{"formula": "ordered Ta0.5Nb0.5N", "sg": "No. 187", "case": "(11-20) face, t_film = 8.8 Å", "xc": "PET-OMAD-S (machine-learned potential)", "surface energy σ [J/m^2]": 2.92}
{"formula": "LiGa3", "sg": "No. 221", "case": "(111) face, t_film = 7.0 Å", "xc": "SCAN", "remark": "doubtful: it includes the strain energy of another functional's geometry", "surface energy σ [J/m^2]": 0.60}
{"formula": "orthorhombic ZnAs", "case": "(001) face, t_film = 7.6 Å", "xc": "GGA-PBE", "surface energy σ [J/m^2]": 0.37}
{"formula": "Li2MgPb", "sg": "No. 194", "case": "(0001) face, t_film = 8.6 Å", "xc": "PET-OMat-S (machine-learned potential)", "surface energy σ [J/m^2]": 0.27}